Simulation summary

Task: estimate the r²SCAN on r²SCAN+rVV10 geometries result for a surface Ga atom (bonded to 5 O; 1.7 Å below the adsorbate-free surface's top heavy atom) beside the adsorbed product of the step Hf(NMe2)4 → Hf(NMe2)3* + NMe2* on pristine β-Ga₂O₃(010) (coverage 0.73 per nm²) (remark: the surface is metastable, as it has a lower form; the product may have lower forms).
Answer: Bader charge of Ga (ground state) 1.95 e and Bader charge of Ga (with the core hole, counting its charge) 2.32 e